{"formula": "CoCuNi", "sg": "P3m1", "xc": "EAM (force field)", "atomic volume [Å³/atom]": 11.3}
{"formula": "Al2B2FeMn2", "sg": "Cmmm", "xc": "PBEsol", "atomic volume [Å³/atom]": 9.6}
{"formula": "H6Rb3Rh", "sg": "Fm-3m", "xc": "mBEEF", "atomic volume [Å³/atom]": 17.2}
{"formula": "CaScSn6", "sg": "P4/mmm", "xc": "N12", "atomic volume [Å³/atom]": 24.4}
{"formula": "Se10Sn2TiZr2", "sg": "P3m1", "case": "-2.4% uniaxial strain along [1-100]", "xc": "HSE06+D3", "atomic volume [Å³/atom]": 25.2}
{"formula": "AcBiK2S4", "sg": "P2/m", "xc": "PET-MAD-S 1.6 (machine-learned potential)", "atomic volume [Å³/atom]": 29.1}
{"formula": "MoW2", "sg": "Cmcm", "case": "+2.4% biaxial strain in the (001) plane", "xc": "EAM (force field)", "atomic volume [Å³/atom]": 16.3}
{"formula": "CuGePSe", "sg": "R3m", "case": "+1.5% biaxial strain in the (10-10) plane", "xc": "r2SCAN", "atomic volume [Å³/atom]": 20.6}
{"formula": "AlMg2Pd", "sg": "P63/mmc", "xc": "PBEsol", "atomic volume [Å³/atom]": 17.8}
{"formula": "CuGa2NiPd4", "sg": "P4/mmm", "xc": "PBEsol", "atomic volume [Å³/atom]": 13.4}
{"formula": "Mg3Pd2Y", "sg": "P6/mmm", "xc": "r2SCAN", "atomic volume [Å³/atom]": 20.0}
{"formula": "Ba3Mg4Sb6Zn2", "sg": "P31m", "case": "-1.6% uniaxial strain along [11-20]", "xc": "PBEsol", "atomic volume [Å³/atom]": 30.2}
{"formula": "Na2PtS2", "sg": "Immm", "case": "+1.6% uniaxial strain along [010]", "xc": "PET-OMAD-S+D3(BJ) (machine-learned potential)", "atomic volume [Å³/atom]": 18.6}
{"formula": "Hf4Se3Te", "sg": "C2", "case": "-0.8% biaxial strain in the (010) plane", "xc": "SCAN+rVV10", "atomic volume [Å³/atom]": 19.7}
{"formula": "MoN4Na2Si", "sg": "I-4", "case": "+3% biaxial strain in the (001) plane", "xc": "HSE06", "atomic volume [Å³/atom]": 13.9}
{"formula": "CuF6Rb2Tl", "sg": "Fm-3m", "xc": "PBEsol", "atomic volume [Å³/atom]": 16.3}